AlB2N3 [P6_3mc, no. 186], (0001) in-plane biaxial strain of -0.5% by DFT-r2SCAN => lattice constant a 2.735 Å, lattice constant c 13.61 Å, density 3.415 g/cm³, mean distance to the nearest neighbour 1.596 Å, shortest distance from B to its first shell of neighbours 1.522 Å, longest distance from B to its first shell of neighbours 1.669 Å
ZnF2 [R-3m] by rev-vdW-DF2 => lattice constant a 3.191 Å, lattice constant c 12.22 Å, density 4.778 g/cm³, mean distance to the nearest neighbour 2.073 Å; vs measured: ZnF2 (P42/mnm): density 5 g/cm³ (298 K)
strontium bismuth fluoride (SrBiF5) [C2/c, no. 15] by DFT-r2SCAN => lattice constant a 4.364 Å, lattice constant b 16.03 Å, lattice constant c 5.781 Å, density 6.438 g/cm³, mean distance to the nearest neighbour 2.379 Å, β of the conventional cell 92.68 °
Ni-Cu-Ga compound Ni2CuGa [P4/mmm, no. 123] by DFT-r2SCAN => lattice constant a 3.668 Å, lattice constant c 3.362 Å, density 9.199 g/cm³, mean distance to the nearest neighbour 2.488 Å, shortest distance from Ga to its first shell of neighbours 2.488 Å, longest distance from Ga to its first shell of neighbours 2.594 Å
hafnium oxide (HfO2) [C2/m, no. 12] by DFT-r2SCAN => lattice constant a 6.068 Å, lattice constant b 8.866 Å, lattice constant c 5.678 Å, density 8.033 g/cm³, mean distance to the nearest neighbour 2.048 Å, β of the conventional cell 121.3 °; vs measured: HfO2 (tetragonal, P42/nmc): density 10010 kg/m³
MgZn4Se3Te2 [Cm, no. 8] by DFT-HSE06 => lattice constant a 13.89 Å, lattice constant b 4.201 Å, lattice constant c 10.29 Å, density 4.946 g/cm³, mean distance to the nearest neighbour 2.516 Å, β of the conventional cell 119.6 °
cadmium zinc sulfide (Cd3ZnS4) [R3m, no. 160] by DFT-r2SCAN => lattice constant a 4.059 Å, lattice constant c 40.17 Å, density 4.614 g/cm³, mean distance to the nearest neighbour 2.463 Å
CdAs2 [I4122], at 4.5 GPa by DFT-PBEsol => lattice constant a 7.661 Å, lattice constant c 4.637 Å, density 6.400 g/cm³, mean distance to the nearest neighbour 2.500 Å, shortest distance from As to its first shell of neighbours 2.442 Å, longest distance from As to its first shell of neighbours 2.617 Å; vs measured: CdAs2 (tetragonal, I4122) at ambient pressure: a = 7.95, c = 4.68 Å, density 5.8 g/cm³
HP-LaPdSn, +1.5% [11-20] uniaxial strain by DFT-r2SCAN => lattice constant a 7.711 Å, lattice constant c 4.191 Å, density 8.328 g/cm³, mean distance to the nearest neighbour 2.958 Å, shortest distance from La to its first shell of neighbours 3.125 Å, longest distance from La to its first shell of neighbours 3.508 Å
Sc-Rh-Pt compound ScRhPt2 [P4/mmm, no. 123] by DFT-r2SCAN => lattice constant a 3.925 Å, lattice constant c 3.997 Å, density 14.51 g/cm³, mean distance to the nearest neighbour 2.776 Å
lithium aluminum oxide (LiAlO2) [I-42d, no. 122] by DFT-HSE06 => lattice constant a 4.403 Å, lattice constant c 8.316 Å, density 2.715 g/cm³, mean distance to the nearest neighbour 1.822 Å; vs measured: LiAlO2 (γ, P41212): density 2.55 g/cm³
tantalum niobium molybdenum carbide (Ta2NbMoC3) [R3m, no. 160] by DFT-r2SCAN => lattice constant a 3.100 Å, lattice constant c 30.46 Å, density 11.53 g/cm³, mean distance to the nearest neighbour 2.184 Å